| compound | space group | method | remark | share of the equilibrium shape on its main form of face [%] |
|---|---|---|---|---|
| ordered Ta0.375Nb0.625 | P4/mmm, tetragonal | r²SCAN | 53% if the elements aren't told apart | 34 |
| CNTi4 | P2_1/c, monoclinic | r²SCAN | 41% if the elements aren't told apart | 20 |
| N3ScTi2 | Immm, orthorhombic | r²SCAN | 100% if the elements aren't told apart | 67 |
| La8P4S3 | C2/m, monoclinic | r2SCAN+rVV10 | 99% if the elements aren't told apart | 33 |
| N5Sc4Ti | I4/m, tetragonal | r²SCAN | 100% if the elements aren't told apart | 66 |
| TiVB4 | Immm | r²SCAN | 91% if the elements aren't told apart | 64 |